r²SCAN+rVV10 on rescaled r²SCAN geometries gives the V_N–I complex in tantalum nitride (space group P-6m2, #187) (remark: not checked against measurements; the small cell strains the interstitial, raising its energy; the small cell strains the trapped impurity, raising its energy) a log10 of the vacancy-to-host-atom ratio at which half of the iodine is trapped at 100 °C of -114.8, a log10 of the vacancy-to-host-atom ratio at which half of the iodine is trapped at 400 °C of -63.4 and a log10 of the vacancy-to-host-atom ratio at which half of the iodine is trapped at 800 °C of -39.6.